DFT results

We ran DFT-LDA on CuAlSn2O6 in R3 and found that its density of states within about 0.2 eV of the Fermi level is 0.717 states/eV per atom.

When Li2TiF6 (lithium hexafluorotitanate) in No. 162 (sheared by +3.38% between the [0001] and [1-100] axes) is calculated with rev-vdW-DF2, the energy relative to the unstrained cell is 1.651 meV/atom and the shear stress is 1.542 GPa.

When Ta2NbCN2 in No. 6 is calculated with DFT (r2SCAN), the formation energy is -1.0 eV per atom.

We ran PET-OMAD-S (machine-learned potential) on the calcium cadmium antimonide CaCd2Sb2 in No. 12 and found that its bulk modulus is 44 GPa.